DFT results

crystal, space group, functional, result, lab value
rhombohedral iron trifluoride (FeF3), "R32, no. 155", r2SCAN+U, density 3.77 g cm⁻³; energy relative to competing phases 65 meV/atom, FeF3 (R-3c): density = 3.52 g/cm³ (293 K)
tetragonal Y2Mn2GaSi, "P4mm, no. 99", r2SCAN meta-GGA, density 5.32 g cm⁻³; energy relative to competing phases 5 meV/atom; E_coh 4.29 eV/atom; Fermi-level density of states 0.63 per eV per atom, -
MnNi5Sb2, P4/nmm, DFT (PBE), density 8.80 g cm⁻³; energy relative to competing phases 36 meV/atom; E_coh 4.28 eV/atom; Fermi-level density of states 0.66 per eV per atom, -
trigonal Lu3Zn2P3O2, "P3m1, no. 156", r2SCAN meta-GGA, density 7.64 g cm⁻³; energy relative to competing phases 28 meV/atom; E_coh 5.11 eV/atom, -
tetragonal Mn4Ru2TlTe2, "P4/nmm, no. 129", r2SCAN meta-GGA, density 7.76 g cm⁻³; E_coh 3.83 eV/atom; Fermi-level density of states 0.65 per eV per atom, -
rhombohedral Fe3AlO6, "R32, no. 155", PBE+U, density 4.80 g cm⁻³, -
rock-salt LiCl, Fm-3m, r2SCAN meta-GGA, density 2.11 g cm⁻³; energy relative to competing phases -2017 meV/atom; E_coh 3.51 eV/atom, "density = 2.068 g/cm³ (rock salt, 295 K, X-ray density), cohesive energy = 689.66 kJ/mol (298.15 K, atomisation enthalpy at 298 K)"
tetragonal NdMn2Si2, "I4/mmm, no. 139", r2SCAN meta-GGA, density 5.80 g cm⁻³; energy relative to competing phases -82 meV/atom; Fermi-level density of states 0.63 per eV per atom, -